Simulation summary

Q: What does DFT-HSE06 give for V_O–S complex near the a-Al2O3/a-InGaZnO4 interface (0.2 Å from interface 1 on the amorphous InGaZnO4 side) (remark: one site in one model; a lower structure may be missing; includes a wider rearrangement of the stack; not checked against measurements)?
A: The passivation reaction energy (negative if exothermic) exchanging atoms with orthorhombic S8 (Fermi level at mid-gap of amorphous InGaZnO4) is -1.04 eV and the passivation energy by reaction with H2S and release of H2, negative if exothermic, Fermi level at midgap of amorphous InGaZnO4 is -0.61 eV.

Task: estimate the DFT-r2SCAN result for S-decorated O vacancy near the interface of amorphous SiO2 on amorphous InGaZnO4 (interface model 2) (5.7 Å from interface 1 on the amorphous SiO2 side) (remark: one site in one model; not checked against measurements).
Answer: passivation reaction energy (negative if exothermic) exchanging atoms with orthorhombic S8 (Fermi level at mid-gap of amorphous InGaZnO4) -0.78 eV and passivation energy by reaction with H2S and release of H2, negative if exothermic, Fermi level at midgap of amorphous InGaZnO4 -0.49 eV

Task: estimate the DFT-r2SCAN result for a Si dangling bond (backed by two Ge and one O) with added S near the interface of HfO2/SiO2 on Si0.75Ge0.25(001) strained to Si (d = 0.4 Å from interface 4 into Si0.75Ge0.25, lower Si0.75Ge0.25(001)/SiO2 interface) (remark: one site in one model; the site was built around H, so may be tight; a lower structure may be missing; not checked against measurements).
Answer: passivation reaction energy (negative if exothermic) exchanging atoms with orthorhombic S8 (Fermi level at mid-gap of Si0.75Ge0.25) -1.79 eV and passivation reaction energy (negative if exothermic) from H2S, releasing H2 (Fermi level at mid-gap of Si0.75Ge0.25) -1.51 eV

Q: What does HISS give for an O vacancy with added S near the interface of amorphous HfO2 on amorphous InGaZnO4 (0.8 Å into the amorphous InGaZnO4 from interface 1) (remark: one site in one model; a nearby site is lower; a lower state of another sort isn't counted; includes a wider rearrangement of the stack; a lower structure may be missing; the passivant doesn't stay bonded at the defect; not checked against measurements)?
A: The passivation reaction energy (negative if exothermic) exchanging atoms with orthorhombic S8 (Fermi level at mid-gap of amorphous InGaZnO4) is -1.75 eV and the passivation energy by reaction with H2S and release of H2, negative if exothermic, Fermi level at midgap of amorphous InGaZnO4 is -1.25 eV.

Q: What does HISS give for a normal Si-Si bond with added sulfur near the Si(001)/SiO2 interface in model 3 (depth in Si = 1.6 Å, relative to interface 1) (remark: one site in one model; not checked against measurements)?
A: The passivation reaction energy (negative if exothermic) exchanging atoms with orthorhombic S8 (Fermi level at mid-gap of Si) is -0.70 eV and the passivation reaction energy (negative if exothermic) from H2S, releasing H2 (Fermi level at mid-gap of Si) is -0.21 eV.